| formula | case | functional | remark | initial-state Zn 1s binding-energy shift (relative to its element's mean in the defect-free film) [eV] | initial-state Zn 1s binding-energy shift (relative to the same atom without the defect) [eV] |
|---|---|---|---|---|---|
| amorphous InGaZnO4 (cooled at 3 K/ps) | Zn atom (bonded to 4 O; 1.78 Å from the defect) at an O vacancy (charge 0; the missing O was bonded to 1 In, 1 Ga and 1 Zn; nearest metals Ga at 1.5 Å, Zn at 1.8 Å, In at 1.8 Å, In at 3.4 Å and Zn at 3.4 Å) | r²SCAN | not checked against measurements; a learned potential made the glass; with the core hole its sign may differ | 0.52 | 0.59 |